## GeSi2 (C2/m), ε_biax = -1.5% in the (001) plane
DFT (PBEsol) results
maximum first-shell bond length around germanium: 2.436 angstrom
out-of-plane strain normal to (001): 0.992 %

## ordered AlP0.5As0.5 (P3m1)
r2SCANh results
theoretical smallest direct gap: 2.854 eV